Calculated properties

NbV₂Cr [C2/m]; GGA-PBEsol; average bond length from Nb to its 14 closest atoms: 2.787 Å
Pb3SnSe4 [C2/m], (010) surface, 8.6 Å film; r²SCAN; CBM depth below vacuum: 3.46 eV
Y₄SbAsSe₂ [P2/m], neutral yttrium vacancy (V_Y) (next to 2 As, 1 Sb and 3 Se), 32-site supercell, all Δμ = 0 relative to the elemental phases; PET-MAD-S 1.6 (machine-learned potential); E_f: 2.19 eV
Be2Zn4SeTe5 [Cm], neutral Zn vacancy (site 3 of 4), 36-atom cell, from the pure elements; HSE06 (remark: doubtful: it includes the strain energy of another functional's geometry); E_f: 2.91 eV
Zr₃Ta₄C₇ [P1], neutral carbon vacancy (V_C) (site 3 of 7), 42-site supercell, all Δμ = 0 relative to the elemental phases; PET-OMAD-S (machine-learned potential); E_f: 0.97 eV
Nb4W2C5 [C2], V substituting for W, 25% V; HSE06; average DOS within approximately ±0.4 eV of the Fermi level: 0.316 states/eV per atom
PdTeSe [P21/m], (010) surface, 11.7 Å film; GGA-PBEsol; average DOS within approximately ±0.2 eV of the Fermi level: 0.500 states/eV per atom
RbLi₂BiCl₆ [R3̄]; LDA; computed band gap E_g: 3.62 eV
Mn₂SnF₆ [P3̄1m]; HSE06; formation energy: -2.65 eV per atom
PtCu₃Zn₄ [Pmma], neutral zinc antisite on the platinum site (Zn_Pt), 32-site supercell, all Δμ = 0 relative to the elemental phases; r2SCAN+SOC (remark: doubtful: it includes the strain energy of another functional's geometry); E_f: 1.13 eV
CrMn2C [Cmcm], neutral C vacancy, 24-atom cell, from the pure elements; HSE06 (remark: doubtful: it includes the strain energy of another functional's geometry); E_f: 0.79 eV
CdInSbS [R3m]; r²SCAN; V/N: 30.5 Å³ per atom
(112̄0) UBi₂O₆ surface [P3̄m1], 5.8 Å thin film; GGA-PBEsol; CBM depth below vacuum: 4.30 eV
(100) Cu₃In surface [I4/mmm], 5.7 Å thin film; r²SCAN (remark: doubtful); average DOS within approximately ±0.2 eV of the Fermi level: 0.324 states/eV per atom
D019 WIr₃ [P6₃/mmc], yttrium replacing tungsten (Y_W), 1-in-6 replacement; r²SCAN; substitution energy: -0.68 eV
Sr₃Pd₇Al₂ [R3̄m]; MS-PBEl (remark: doubtful: it includes the strain energy of another functional's geometry); formation energy: -0.75 eV per atom